An In atom (with a share of the trapped electrons; neighbours O at 2.10, 2.10, 2.14, 2.29 and 2.32 Å; nearest metal Ga at 2.99 Å; 2.0 Å from the defect) at an O vacancy (charge 0; the missing O was bonded to 3 In and 1 Zn; nearest metals In at 1.4 Å, In at 2.0 Å, In at 2.7 Å, Zn at 2.7 Å and Ga at 3.1 Å) in amorphous phase of InGaZnO4 (3 K/ps quench) was studied in LAK on r2SCAN geometries (remark: such values missed their lab check, which had only other elements; a learned potential made the glass; it may ionize in a larger cell), where its ¹¹⁵In quadrupolar coupling constant C_Q equals 74 MHz and its η_Q equals 0.83.